Simulation summary

According to PET-OMAD-S (machine-learned potential), NbIn3 in No. 225 (remark: doubtful: the cell and its end members may not have kept one structure) has a mixing enthalpy (reference states: Nb and In, both in space group Im-3m) of 478.2 meV atom⁻¹.